First-principles data

compound & symmetry & theory & remark & alloy formation enthalpy from the C2/m parent compounds PbSn₅Se₆ and PbSn₅S₆ [meV atom⁻¹] \\
\hline
monoclinic PbSn₅Se₂S₄ & C2 & DFT (PBEsol) & doubtful: the cell and its end members may not have kept one structure & 5.767 \\
PbSn5Se5S & Cm & DFT-LDA & doubtful: it includes the strain energy of another functional's geometry & 2.327 \\